We ran rev-vdW-DF2 on the reaction Al(CH3CH(CH2)CH3)Br* → Al(CH3CH(CH2)CH3)* + Br* on Al-terminated γ-TiAl(110) and found that its transition-state Al–Br bond length for the bond being broken is 3.45 angstrom, its magnitude of the imaginary frequency at the transition state in the rigid-slab approximation is 17 cm^-1, its q$_{ads}$(TS), net Bader charge is -0.82 e and its zero-point vibrational energy correction to the forward reaction barrier is 0.00 eV. When the reaction Al(CH3)BrCl* → Al(CH3)Cl* + Br* on Al/Sc-terminated Al3Sc(111) is calculated with rev-vdW-DF2, the transition-state Al–Br bond length for the bond being broken is 3.38 angstrom, the magnitude of the imaginary frequency at the transition state in the rigid-slab approximation is 29 cm^-1, the q$_{ads}$(TS), net Bader charge is -0.91 e and the zero-point vibrational energy correction to the forward reaction barrier is 0.00 eV. When the reaction AlH(CH3)2Br* → AlH(CH3)2* + Br* on Al-terminated Al3Ta(110) is calculated with rev-vdW-DF2 (remark: the barrier may be too low, as DFT didn't follow the whole path), the transition-state Al–Br bond length for the bond being broken is 3.54 angstrom, the magnitude of the imaginary frequency at the transition state in the rigid-slab approximation is 27 cm^-1, the q$_{ads}$(TS), net Bader charge is -1.22 e and the zero-point vibrational energy correction to the forward reaction barrier is -0.02 eV. We ran rev-vdW-DF2 on splitting of chemisorbed AlBr$_{2}$ into adsorbed AlBr and a bromine adatom on Al-terminated Al$_{3}$Ti(110) and found that its transition-state Al–Br bond length for the bond being broken is 3.17 angstrom, its magnitude of the imaginary frequency at the transition state in the rigid-slab approximation is 50 cm^-1, its q$_{ads}$(TS), net Bader charge is -0.92 e and its zero-point vibrational energy correction to the forward reaction barrier is -0.01 eV.